Simulation summary

[ωB97X-D3(BJ)] gas-phase reaction MoOCl4 + SiH3OSiOSiH3 → MoO(SiCl(OSiH3)2)Cl3, second reactant: a molecular model of a twofold Si, which is a silylene; surface modeled: silica: Hirshfeld charge on the Mo in the product = 0.70 e, Hirshfeld charge on the Si at the reaction site in the product = 0.37 e
[ωB97X-D3(BJ)] gas-phase addition Mo((CH3)3CN)2Cl2 + H2O → Mo((CH3)3CNH)((CH3)3CN)(OH)Cl2: Hirshfeld charge on the Mo in the product = 0.77 e
[ωB97X-D3(BJ)] the gas-phase addition Mo((CH3)3CN)2(N(CH3)2)2 + CH3OH → Mo((CH3)3CNH)((CH3)3CN)(N(CH3)2)2(CH3O): Hirshfeld charge on the Mo in the product = 0.82 e